Computed values

TlMnBrCl2 in P4/mmm by r2SCAN+U+rVV10 -> hole effective mass mh* in the (001) plane 2.6 m_e, m*h,∥c 1.6 m_e
C₆H₈CuN₆O₈ in P2₁/c, monoclinic by r2SCAN+rVV10 -> hole effective mass mh* at 20° from [100] 8.8 m_e, hole effective mass along [010] 16 m_e, hole effective mass at 20 degrees from the direction perpendicular to the ab plane 39 m_e
NiTeO4 in Imma by r2SCAN+U+rVV10 -> hole effective mass along [010] 1.2 m_e, a-axis hole effective mass 1.9 m_e
C11H11ClNO5Re in Pc by r2SCAN+rVV10 -> hole effective mass mh* at 7° from [100] 28 m_e
AlTc₃O₁₂ in R3c, rhombohedral by r2SCAN meta-GGA -> hole effective mass mh* in the (001) plane 8.0 m_e, m*h,∥c 12 m_e
K2NaPaO4 in P2/m by r2SCAN meta-GGA -> hole effective mass mh* at 10° from [100] 3.4 m_e, hole effective mass along [010] 5.4 m_e, hole effective mass at 10 degrees from the direction perpendicular to the ab plane 15 m_e
K3LaBi2S6 in C2/m by r2SCAN+rVV10 -> hole effective mass along [010] 1.1 m_e, a-axis hole effective mass 1.1 m_e
ZnTcF₆ in R3̄, rhombohedral by r2SCAN meta-GGA -> hole effective mass mh* in the (001) plane 7.0 m_e, m*h,∥c 4.4 m_e
RbRe₂O₂F₉ in P2/c, monoclinic by r2SCAN+rVV10 -> a-axis hole effective mass 8.1 m_e
Na₂ThSnSe₄ in P2/m, monoclinic by r2SCAN+rVV10 -> hole effective mass at 7 degrees from the direction perpendicular to the ab plane 0.33 m_e, hole effective mass along [010] 1.5 m_e, hole effective mass mh* at 7° from [100] 3.8 m_e
YInTe₂ in P3m1, trigonal by r2SCAN+rVV10 -> hole effective mass mh* in the (001) plane 1.3 m_e, m*h,∥c 0.13 m_e
Pb₂TeO₆ in P3̄1c, trigonal by r2SCAN meta-GGA -> hole effective mass mh* in the (001) plane 0.85 m_e, m*h,∥c 0.61 m_e
Ba₂Cd(OH)₆ in P2₁/c, monoclinic by r2SCAN meta-GGA -> hole effective mass along [010] 4.1 m_e, effective hole mass along a direction tilted 10° from the c axis 4.5 m_e, m* of holes at 10° from the normal to (100) 9.9 m_e
Ca5Ge2N6 in C2/c by r2SCAN meta-GGA -> hole effective mass mh* at 20° from [100] 0.91 m_e, hole effective mass along a direction 12° from [101] 2.1 m_e, hole effective mass along [010] 11 m_e
C₁₇H₁₆ClNO in P2₁, monoclinic by r2SCAN+rVV10 -> a-axis hole effective mass 1.4 m_e, hole effective mass along [010] 34 m_e
LaAmBr₄ in C2/c, monoclinic by r2SCAN+rVV10 -> m*h,∥c 0.10 m_e, mh* normal to the bc plane 9.9 m_e